When MgZnCd2O4 in Pm (2 + 2 superlattice) is calculated with MACE-MPA-0 (machine-learned potential), the formation enthalpy is -1.63 eV/atom.
We ran PBE on tetragonal Cu$_{6}$PdRhN$_{2}$ in P4/mmm, #123 (1 + 1 superlattice) and found that its formation enthalpy is 0.22 eV/atom.
When NbWS4 in P-6m2 is calculated with PBE (remark: doubtful: it includes the strain energy of another functional's geometry), the formation enthalpy is -0.94 eV/atom.
When RbLaZr2O6 in Amm2 is calculated with PBEsol (remark: doubtful: it includes the strain energy of another functional's geometry), the formation enthalpy is -3.26 eV/atom.